DFT results

| compound | case | theory | remark | oxygen K-edge XAS onset (0.25 Mb cross-section threshold) [eV] | centre of gravity of the oxygen K-edge X-ray absorption spectrum over 528–548 eV [eV] | O K-edge XAS peak position (1st of 2 peaks) [eV] | photon energy of O K-edge absorption peak 2 of 2 [eV] |
|---|---|---|---|---|---|---|---|
| InGaZnO4 with an amorphous structure | O atom (neighbours Ga at 1.87 Å (which has 4 O), In at 2.16 Å (5 O), Zn at 2.26 Å (5 O), In at 2.34 Å (5 O); 2.39 Å from the defect) at an O vacancy (charge +2; the missing O was bonded to 3 In and 1 Zn; nearest metals Zn at 1.7 Å, In at 2.2 Å, In at 2.3 Å, Ga at 3.1 Å and Ga at 3.3 Å), 1 eV broadening, energy scale calibrated to ZnO's measured peak | r2SCAN with a full core hole | such values missed their lab check; a learned potential made the glass; includes a lasting rearrangement of the glass | 531.73 | 537.96 | 533.5 | 537.1 |